First-principles data

Compound & Symmetry & Functional & Result \\
\hline
monoclinic Ga5AlSb4As2 & Cm, monoclinic & PET-OMat-S (machine-learned potential) & G_Hill 30.79 GPa; polycrystalline Young's modulus (Hill) 76.23 GPa; polycrystalline Poisson's ratio ν (Hill average) 0.238; Vickers hardness (empirical model) 4.649 GPa; longitudinal wave velocity of the polycrystalline aggregate 4.220 km/s; speed of sound (shear waves, polycrystal) 2.474 km/s \\
Sn2ZrO4 & P42/mbc & MACE-MPA-0 (machine-learned potential) & G_Hill 15.33 GPa; polycrystalline Young's modulus (Hill) 41.89 GPa; elastic stiffness c11 55.65 GPa; elastic stiffness c12 52.34 GPa; elastic stiffness c13 32.16 GPa; elastic stiffness c33 140.2 GPa \\